Simulation summary

Formula & System & Method & Remark & Ruthenium 3d5/2 core-electron binding energy shift (ΔCEBE) from the same level in the substrate [eV] \\
\hline
pristine RuAl(110) & surface Ru atom (bonded to H, 6 Al and 4 Ru, and to Si of the adsorbate; 0.1 Å above the adsorbate-free surface's top heavy atom) beside reacted SiHMe3 (split into C2H6Si (on Ru), H (on Ru) and CH3 (on Ru)), coverage = 1.00/nm2 & PBEsol ΔSCF on r2SCAN+rVV10 geometries & its lab check passed, but had no case like this; other products may be lower & 0.33 \\